According to ωB97M-V//ωB97X-D3(BJ), the gas-phase dissociation BMe(PH3)⁻ → B(PH3)⁻ + CH3 (remark: not checked against measurements) has a dissociation energy D_0 of 3.21 eV.
At the r2SCAN level, Mn substituting for Sc at the (111) antiphase boundary in scandium trialuminide (space group Pm3̄m) (with a shift of 1/2[1-10]) (remark: not checked against measurements; the reference site may not be converged) shows a segregation energy at the site closest to the fault plane (negative = bound) of -0.527 eV and a change in fault energy per 1% of sites, estimated for a dilute random solid solution of -6.0 mJ/m².
At the RPBE level, a Ge dangling bond (backed by two Si and one Ge) near the interface of SiO2 on relaxed Si0.5Ge0.5(001) (0.5 Å into the Si0.5Ge0.5 from interface 2, total charge 0, reaction: Ge• + H2 → Ge-H + H) (remark: one path at one site in one model; the released atom ends up bonded, not free; the reactants have a lower arrangement; the same calculation in HSE06 missed its lab check) shows an energy barrier from the initial state to the transition state of 0.20 eV and a reaction energy, ΔE of -0.55 eV.
According to r²SCAN+rVV10, ZrO₂:Yb (Pca2₁, 12.5% cation-site substitution, 3.12% of O sites vacant for charge balance) (stress-free, one quasi-random Zr28Yb4O62 cell, single domain, axis 1 the long one and 3 along the polarization as counted from fluorite) (remark: not checked against measurements; uncertain, as one strain is very soft; functionals disagree widely) has a piezoelectric coefficient d33 of -0.9 pm/V.
At the RPBE on rescaled r²SCAN geometries level, an isolated 0.71 nm thick (100) slab of cobalt disilicide (space group Fm3̄m) (5 atomic layers, both faces Si-terminated, with 7.1 N atoms/nm² adsorbed in an ordered layer on the top face) shows a DOS at E_F per conductor atom of 0.404 states/(eV atom).
According to HSE06 (relaxed in HSE06), Cl on O's site in amorphous In-Zn oxide (In:Zn = 1:5) (at an O site originally bonded to Zn at 1.96 Å, Zn at 1.98 Å, Zn at 2.00 Å, In at 2.23 Å) (remark: a learned potential made the glass; not checked against measurements; one site in one model) has a reaction energy for filling the oxygen vacancy with ½Cl₂ (charge state 0 → +1, Fermi level at the CBM, negative if favorable) of -2.07 eV and a reaction energy for filling the oxygen vacancy with ½Cl₂ (charge state +2 → +1, Fermi level at the CBM, negative if favorable) of -2.29 eV.
At the HSE06-D3(BJ)//r²SCAN+rVV10 level, the etch step *InF2 + HF(g) → *InF2-F + H (on 1 O) (HF splitting its H-F bond) on fluorine-modified bixbyite In₂O₃(111) with bridging fluorine at an areal density of 3.4 atoms/nm² (1.78 nm² cell) shows a calculated electronic gap of the starting thin slab model, counting surface states of 2.70 eV, a vacuum-aligned HOMO level of the starting slab of -7.98 eV, an E_LUMO (slab, before reaction, vs. vacuum) of -5.27 eV and a calculated thin-slab band gap including surface states with the products adsorbed of 2.72 eV.
According to r²SCAN+rVV10//rev-vdW-DF2, the elementary step AlH(CH₃)₂* → AlH(CH₃)* + CH₃* over the Al termination of θ-CuAl₂(001) in the presence of 2.2 preadsorbed acac ligands per nm² (1.83 nm² cell, acac: acetylacetonate) (remark: the same calculation in rev-vdW-DF2 missed its lab check on clean surfaces' barriers; the layer has a lower arrangement that the search missed; the surface itself rearranges; counts from the reactant's rearranged layer; the clean surface's cell may differ in width) has a transition-state destabilization relative to the clean surface, both energies referenced to the gas (positive = less stable) of 0.01 eV.
According to HSE06-D3(BJ)//r²SCAN+rVV10, the reaction O-Zr(NMe2)3* + O3 → O-Zr(NMe2)2(NMeCH2-OOOH)* (oxidant's insertion; following O-H* + Zr(NMe2)4 → O-Zr(NMe2)3* + HNMe2; the grafted Zr is bonded to two O of the surface) on hydroxylated monoclinic ZrO2(-111), with 4.5 bridging OH per nm² (1.33 nm² cell) (remark: not checked against measurements) has an energy change on going from the separated reactants to the product of -2.26 eV and a product energy referenced to the separated reactants, at the energetically preferred site found of -2.56 eV.
At the DD-r²SCAN level, the carbon interstitial (Cᵢ) in monoclinic hafnium oxide (space group P2₁/c) (net spin 0 μB at charge +2 and 1 μB at charge +1) (remark: from an extrapolated curve; such barriers missed their lab check, and real ones can be far lower) shows an electron capture barrier E_b (classical, CCD, initial charge state q = +2) of 0.49 eV.
According to ωB97M-V//r²SCAN+rVV10, the reaction O-HfBr3* + H2S → O-HfBr2(SH)* + HBr (co-reactant's ligand exchange; following O-H* + HfBr4 → O-HfBr3* + HBr; the grafted Hf is bonded to one O and one OH of the surface) on OH-terminated α-cristobalite SiO₂(101), 4.9 single SiOH/nm² (1.63 nm² cell) (remark: not checked against measurements) has an adsorption energy before reaction, E(adsorbed) − E(separated) of -0.51 eV, an E_rxn (separated products vs. separated reactants) of 0.70 eV, a reaction energy ΔE, separated reactants → separated products, at the most favorable site found of 0.63 eV, a product-complex energy relative to the separated reactants (products adsorbed, not yet desorbed) of 0.45 eV and a desorption energy of the gaseous product of 0.25 eV.
At the rev-vdW-DF2 level, H adatom on the Mo(110) surface with an initial CO areal density of 12.5 nm⁻² (1.12 nm² cell) shows a q_Bader(ads) of -0.35 e, a change in surface work function after adsorption of -0.03 eV and a highest harmonic wavenumber of the adsorbate of 1430 1/cm.
According to r²SCAN+rVV10, a Si dangling bond (backed by three Si, a centre of the Pb family) near the interface of interface model 3 of SiO₂ on Si(001) (0.9 Å into the Si from interface 1, total charge 0, reaction: Si• + H2 → Si-H + H) (remark: one path at one site in one model; the released atom ends up bonded, not free; the same calculation in HSE06 missed its lab check) has an energy of the reaction-path starting point relative to the neutral dangling bond and H₂ at infinite separation of -0.03 eV, an apparent reaction barrier measured from the isolated neutral dangling bond and gaseous H₂ of 1.10 eV, a final-state energy relative to the isolated neutral dangling bond and gas-phase H₂ of 0.45 eV and a reaction energy for infinitely separated reactants and products of 1.20 eV.
At the LAK + Boltzmann transport with a constant mean free path level, osmium (space group P6₃/mmc) (r2SCAN structure) (remark: the same calculation in r2SCAN missed its lab check; the mean Hall coefficient's sign depends on the scattering that is assumed) shows a normal Hall coefficient at 295 K (low field along a, negative for n-type conduction) of 0.089 ×10⁻¹⁰ m³/C, a low-field ordinary R_H (295 K, H ∥ c) of -0.576 ×10⁻¹⁰ m³/C and an ordinary ⟨R_H⟩ (295 K, B → 0, orientation average) of -0.133 ×10⁻¹⁰ m³/C.
According to HSE06 on r²SCAN geometries, a Ga atom (with a share of the trapped electrons; neighbours O at 1.82, 1.88 and 1.90 Å; nearest metal Zn at 2.59 Å; 1.62 Å from the defect) at an O vacancy (charge 0; the missing O was bonded to 2 Ga and 1 Zn; nearest metals Zn at 1.3 Å, Ga at 1.6 Å, Ga at 1.7 Å, Ga at 3.5 Å and In at 3.8 Å) in amorphous InGaZnO₄ with a low mass density of 4.75 g cm⁻³ (remark: such values missed their lab check; a learned potential made the glass) has a C_Q(⁷¹Ga) of -11.9 MHz and a η_Q of 0.57.
At the LAK level, Cu3Au-type HfRh₃ (remark: not checked against measurements) shows an A_FS (sum of spin-up and spin-down) of 40.7 Å⁻², a mean Fermi velocity v_F of 5.87 ×10⁵ m/s and a density of states at the Fermi level of 0.755 states/(eV atom).